Simulation summary

formula  space group  system  theory  remark  result
MgSbSe2I  C2/m  (100) surface, 6.6 Å film  GW (G0W0 from PBEsol)  -  calculated energy band gap 2.4 eV
La3AuAg3  Imm2  -  HSE06  -  calculated energy band gap 0.0 eV
Pt3SeS5  -  Sb substituting for Pt (next to 6 S) in a sheet, 1 in 9  r²SCAN  doubtful  electron affinity 4.6 eV
Co2AgSn4  R-3m  (0001) face, slab thickness = 9.0 Å  PBEsol+DMFT  -  largest screened d-shell local moment in the paramagnetic phase 0.190 μ_B; largest instantaneous d-shell magnetic moment 1.399 μ_B; effective mass enhancement 1.286
FeCo2  R3m  neutral Co_{Fe} (6-fold site), 24-atom host supercell, Fe-rich regime  PBEsol  -  E_form -0.2 eV
Y3C  R-3m  (11-20) face, slab thickness = 7.1 Å  rMS-RPBEl  -  mean density of states in a window of roughly ±0.2 eV centred on EF 0.930 states/eV per atom
Ca5Ir3O12  P-62m  Mn substituting for Ir, 1 in 6  HSE06  -  spin polarization near the Fermi level 78.84 %; net spin magnetization integrated over the cell 2 μ_B; maximum site-projected spin moment 2.849 μ_B
SrCa2Zn2  I4/mmm  (100) face, slab thickness = 9.8 Å  r²SCAN  -  WF 2.7 eV
La3Y3ScSe8  R-3m  neutral Sc_{La}, 30-site supercell  BEEF-vdW  -  mean density of states in a window of roughly ±0.4 eV centred on EF 0.614 states/eV per atom
Sn3Ge4  P-1  -  r2SCAN+SOC  -  mean density of states in a window of roughly ±0.4 eV centred on EF 0.052 states/eV per atom
Mg5Se4Te  I-4m2  (100) face, slab thickness = 8.6 Å  HSE06  -  electron affinity 3.1 eV
Ti2Al3  P4/m  (110) face, slab thickness = 8.9 Å  HSE06  doubtful: it includes the strain energy of another functional's geometry  specific surface energy 2.4 J m⁻²